First-principles data

Compound, Symmetry, System, Theory, Bulk modulus [GPa]
FeMn2Si2, Immm, on the lattice of FeTi2Si2, SevenNet-0 (machine-learned potential), 72
C6H6N2O4Se, Cc, -, SevenNet-0+D3(BJ) (machine-learned potential), 15
CS2, P42/mnm, at 0.5 GPa, r2SCAN+D3(BJ), 9
ScPt3Ge, P4mm, -, r²SCAN, 138
InB₃Al₄N₈, R3m, -, PET-OMat-S (machine-learned potential), 208
NiCoCr₆Nb₂Zr₂, P2/m, -, MACE-MPA-0 (machine-learned potential), 191
Sr₆CSeCl₆, P4/mmm, at the lattice parameters of Sr₆CTeCl₆, GGA-PBEsol, 29
Al₄Co₂RhRu, I4/mmm, -, GGA-PBEsol, 204